DFT results

At the rev-vdW-DF2 level, a bilayer of H-MoSTe (S-Mo-Te from the bottom) in AbA BaB stacking (sites lettered from the bottom, anions in capitals) (remark: not checked against measurements; rough, as the gap is nearly or fully closed) shows an E_VBM − E_vac (top side) of -3.543 eV and a conduction band minimum relative to the top vacuum level of -3.531 eV. According to r²SCAN, a one-layer AlGaSe2Te sheet isostructural with α-In2Se3, atomic layers Se-Al-Te-Ga-Se counted from the bottom (relaxed from a polar start, fourfold metal below and sixfold above) (remark: not checked against measurements; the polar form is unstable; another form is lower than the polar one) has an E_VBM − E_vac (top side) of -5.337 eV and a conduction band minimum relative to the top vacuum level of -5.163 eV. According to HSE06 on r2SCAN+rVV10 geometries, a bilayer of GaSe-type GaInS2 (S-Ga-In-S from the bottom) on SnSe2 in AbC BaaB stacking (sites lettered from the bottom, anions in capitals, strained to a common lattice) (remark: not checked against measurements) has a VBM energy at 0.22 of the Γ→M path referenced to the vacuum level above of -6.771 eV, a proportion of the valence-band-edge state localised in layer 1 from the bottom of 100 %, a proportion of the valence-band-edge state localised in layer 2 from the bottom of 0.00 %, a M-point conduction-band minimum (CBM) measured from the upper-surface vacuum level of -5.390 eV, a proportion of the conduction-band-edge state localised in layer 1 from the bottom of 99 % and a proportion of the conduction-band-edge state localised in layer 2 from the bottom of 1 %. At the r2SCAN+rVV10 level, a bilayer of GaSe-type Ga2SSe (Se-Ga-Ga-S from the bottom) on GaSe in AbbA CbbC stacking (sites lettered from the bottom, anions in capitals, strained to a common lattice) (remark: not checked against measurements) shows a valence band edge Ev relative to the upper vacuum level (at fractional position 0.17 along the line from Γ to K) of -6.009 eV, a proportion of the valence-band-edge state localised in layer 1 from the bottom of 48 %, a proportion of the valence-band-edge state localised in layer 2 from the bottom of 52 %, a CBM at Γ vs. vacuum (top surface) of -3.886 eV, a proportion of the conduction-band-edge state localised in layer 1 from the bottom of 21 % and a proportion of the conduction-band-edge state localised in layer 2 from the bottom of 79 %. At the r2SCAN+rVV10 level, a GaSe/HfSSe van der Waals heterostructure with GaSe below and HfSSe above, AbbA BcA stacked, HfSSe sequence S-Hf-Se from the bottom (sites lettered from the bottom, anions in capitals, strained to a common lattice) (remark: not checked against measurements) shows a valence band edge Ev relative to the upper vacuum level (at fractional position 0.17 along the line from Γ to K) of -6.081 eV, a proportion of the valence-band-edge state localised in layer 1 from the bottom of 88 %, a proportion of the valence-band-edge state localised in layer 2 from the bottom of 12 %, a M-point conduction-band minimum (CBM) measured from the upper-surface vacuum level of -5.010 eV, a proportion of the conduction-band-edge state localised in layer 1 from the bottom of 1 % and a proportion of the conduction-band-edge state localised in layer 2 from the bottom of 99 %. According to r2SCAN+rVV10, monolayer boron phosphide on a polar monolayer of α-In2Se3-type Ga2S3 (2×2 on √3×√3 cells, rotated by 30°, the polar layer strained to fit, the polar layer's dipole towards boron phosphide, which lies on its fourfold side) (remark: not checked against measurements) has a minus the ionization energy referenced to the upper vacuum level, at K of the folded supercell zone of -5.317 eV, a proportion of the valence-band-edge state localised in layer 1 from the bottom of 2 %, a proportion of the valence-band-edge state localised in layer 2 from the bottom of 98 %, a conduction band minimum relative to the vacuum above (at K in the supercell's folded zone) of -4.240 eV, a proportion of the conduction-band-edge state localised in layer 1 from the bottom of 2 % and a proportion of the conduction-band-edge state localised in layer 2 from the bottom of 98 %. At the LDA level, a bilayer of α-In2Se3-type Al2Se3 (fourfold side down) in AbBcA CbBaC stacking (sites lettered from the bottom, anions in capitals) (remark: not checked against measurements; rough, as the gap is nearly or fully closed) shows an E_VBM − E_vac (top side) of -6.626 eV and a conduction band minimum relative to the top vacuum level of -6.580 eV. According to optB86b-vdW, a parallel bilayer of CdCl2 in AbC AbC stacking (sites lettered from the bottom, anions in capitals) (remark: not checked against measurements) has an E_VBM − E_vac (top side) of -8.056 eV and a conduction band minimum relative to the top vacuum level of -4.363 eV. According to rev-vdW-DF2, a parallel bilayer of CdCl2 on HfSe2 in AbC BcA stacking (sites lettered from the bottom, anions in capitals, strained to a common lattice) (remark: not checked against measurements) has an E_VBM − E_vac (top side) of -5.723 eV and a conduction band minimum relative to the top vacuum level of -5.124 eV. At the rev-vdW-DF2 level, a PtSSe monolayer on a GaS monolayer in AbbA CbA stacking, with PtSSe ordered Se-Pt-S from the bottom (sites lettered from the bottom, anions in capitals, strained to a common lattice) (remark: not checked against measurements) shows an E_VBM − E_vac (top side) of -6.542 eV and a conduction band minimum relative to the top vacuum level of -5.023 eV. At the rev-vdW-DF2 level, a bilayer of GaSe-type Ga2SSe (Se-Ga-Ga-S from the bottom) on ZrS2 in AbC AccA stacking (sites lettered from the bottom, anions in capitals, strained to a common lattice) (remark: not checked against measurements) shows an E_VBM − E_vac (top side) of -6.253 eV and a conduction band minimum relative to the top vacuum level of -5.641 eV. At the rev-vdW-DF2 level, a 6-layer stack of WS2 in AbA CaC AbA CaC AbA BcB stacking (sites lettered from the bottom, anions in capitals) (remark: not checked against measurements) shows an E_VBM − E_vac (top side) of -5.427 eV and a conduction band minimum relative to the top vacuum level of -4.372 eV. According to HSE06 on r2SCAN+rVV10 geometries, an antiparallel heterostructure with CdI2-type ZnBr2 as the upper layer and HfSe2 as the lower layer, AbC BaC stacked (sites lettered from the bottom, anions in capitals, strained to a common lattice) (remark: not checked against measurements) has a valence band maximum at the Γ point with respect to the top-surface vacuum level of -6.025 eV, a proportion of the valence-band-edge state localised in layer 1 from the bottom of 100 %, a proportion of the valence-band-edge state localised in layer 2 from the bottom of 0.00 %, a M-point conduction-band minimum (CBM) measured from the upper-surface vacuum level of -4.783 eV, a proportion of the conduction-band-edge state localised in layer 1 from the bottom of 100 % and a proportion of the conduction-band-edge state localised in layer 2 from the bottom of 0.00 %. At the r2SCAN+rVV10 level, a bilayer of GaSe-type Ga2SeTe (Te-Ga-Ga-Se from the bottom) on ZrSe2 in AbC AccA stacking (sites lettered from the bottom, anions in capitals, strained to a common lattice) (remark: not checked against measurements; rough, as the gap is nearly or fully closed) shows a valence band maximum at the Γ point with respect to the top-surface vacuum level of -5.460 eV, a proportion of the valence-band-edge state localised in layer 1 from the bottom of 0.00 %, a proportion of the valence-band-edge state localised in layer 2 from the bottom of 100 %, a M-point conduction-band minimum (CBM) measured from the upper-surface vacuum level of -5.341 eV, a proportion of the conduction-band-edge state localised in layer 1 from the bottom of 99 % and a proportion of the conduction-band-edge state localised in layer 2 from the bottom of 1 %. At the optB86b-vdW level, a HfSSe/HfSe2 van der Waals bilayer in AbC BcA stacking, upper HfSSe layer with S facing HfSe2, Se facing vacuum and Hf in between (sites lettered from the bottom, anions in capitals, strained to a common lattice) (remark: not checked against measurements) shows an E_VBM − E_vac (top side) of -5.579 eV and a conduction band minimum relative to the top vacuum level of -5.298 eV. At the HSE06 on r2SCAN+rVV10 geometries level, a bilayer of α-In2Se3-type In2S3 (fourfold side up) on α-In2Se3-type In2S3 (fourfold side down) in AbBcA BaCcB stacking (at +4% biaxial strain, sites lettered from the bottom, anions in capitals) (remark: not checked against measurements) shows a valence band edge Ev relative to the upper vacuum level (at fractional position 0.44 along the line from Γ to K) of -5.919 eV, a proportion of the valence-band-edge state localised in layer 1 from the bottom of 48 %, a proportion of the valence-band-edge state localised in layer 2 from the bottom of 52 %, a CBM at Γ vs. vacuum (top surface) of -4.541 eV, a proportion of the conduction-band-edge state localised in layer 1 from the bottom of 60 % and a proportion of the conduction-band-edge state localised in layer 2 from the bottom of 40 %. At the rev-vdW-DF2 with spin-orbit coupling level, a bilayer of HfSSe (Se-Hf-S from the bottom) on HfSSe (S-Hf-Se from the bottom) in AbC AcB stacking (sites lettered from the bottom, anions in capitals) (remark: not checked against measurements) shows a valence band maximum at the Γ point with respect to the top-surface vacuum level of -5.679 eV, a proportion of the valence-band-edge state localised in layer 1 from the bottom of 77 %, a proportion of the valence-band-edge state localised in layer 2 from the bottom of 23 %, a M-point conduction-band minimum (CBM) measured from the upper-surface vacuum level of -5.199 eV, a proportion of the conduction-band-edge state localised in layer 1 from the bottom of 2 % and a proportion of the conduction-band-edge state localised in layer 2 from the bottom of 98 %. According to rev-vdW-DF2, monolayer PtSe2 on a polar monolayer of CuBiP2S6 (√3×√3 on 1×1 cells, rotated by 30°, the polar layer strained to fit, the polar layer's dipole towards PtSe2, which lies on its side with the Cu) (remark: not checked against measurements) has an E_VBM − E_vac (top side) of -5.695 eV and a conduction band minimum relative to the top vacuum level of -4.548 eV. At the HSE06 on r2SCAN+rVV10 geometries level, an antiparallel heterostructure with CdI2-type ZnBr2 as the upper layer and SnSe2 as the lower layer, AbC BaC stacked (sites lettered from the bottom, anions in capitals, strained to a common lattice) (remark: not checked against measurements) shows a VBM energy at 0.24 of the Γ→M path referenced to the vacuum level above of -6.370 eV, a proportion of the valence-band-edge state localised in layer 1 from the bottom of 100 %, a proportion of the valence-band-edge state localised in layer 2 from the bottom of 0.00 %, a M-point conduction-band minimum (CBM) measured from the upper-surface vacuum level of -4.953 eV, a proportion of the conduction-band-edge state localised in layer 1 from the bottom of 99 % and a proportion of the conduction-band-edge state localised in layer 2 from the bottom of 1 %. At the rev-vdW-DF2 with spin-orbit coupling level, a bilayer of H-WSTe (S-W-Te from the bottom) in AbA BaB stacking (sites lettered from the bottom, anions in capitals) (remark: not checked against measurements; rough, as the gap is nearly or fully closed) shows a valence band edge Ev relative to the upper vacuum level (at fractional position 0.03 along the line from Γ to K) of -3.327 eV, a proportion of the valence-band-edge state localised in layer 1 from the bottom of 96 %, a proportion of the valence-band-edge state localised in layer 2 from the bottom of 4 %, a conduction band edge at a fraction 0.56 of the path from Γ to K with respect to the vacuum level above the slab of -3.341 eV, a proportion of the conduction-band-edge state localised in layer 1 from the bottom of 5 % and a proportion of the conduction-band-edge state localised in layer 2 from the bottom of 95 %. At the rev-vdW-DF2 level, a bilayer of MoSiGeN4 (N-Si-N-Mo-N-Ge-N from the bottom) in AbBcBbA CaAbAaC stacking (sites lettered from the bottom, anions in capitals) (remark: not checked against measurements) shows an E_VBM − E_vac (top side) of -5.947 eV and a conduction band minimum relative to the top vacuum level of -5.262 eV. At the rev-vdW-DF2 with spin-orbit coupling level, a bilayer of α-In2Se3-type Al2Te3 (fourfold side down) in AbBcA CaAbC stacking (sites lettered from the bottom, anions in capitals) (remark: not checked against measurements; rough, as the gap is nearly or fully closed) shows a valence band maximum at the Γ point with respect to the top-surface vacuum level of -5.641 eV, a proportion of the valence-band-edge state localised in layer 1 from the bottom of 0.00 %, a proportion of the valence-band-edge state localised in layer 2 from the bottom of 100 %, a conduction band edge at a fraction 0.91 of the Γ→M path, referenced to the vacuum level above the slab of -5.636 eV, a proportion of the conduction-band-edge state localised in layer 1 from the bottom of 96 % and a proportion of the conduction-band-edge state localised in layer 2 from the bottom of 4 %. At the rev-vdW-DF2 level, a parallel bilayer of Sb2Te3 in AbCaB CaBcA stacking (sites lettered from the bottom, anions in capitals) (remark: not checked against measurements) shows an E_VBM − E_vac (top side) of -4.910 eV and a conduction band minimum relative to the top vacuum level of -4.504 eV. According to LDA, the SMoSe/SeMoS bilayer of Janus MoSSe in the AbA BcB configuration (under a vertical pressure of 2 GPa, sites lettered from the bottom, anions in capitals) (remark: not checked against measurements) has an E_VBM − E_vac (top side) of -5.958 eV and a conduction band minimum relative to the top vacuum level of -4.824 eV.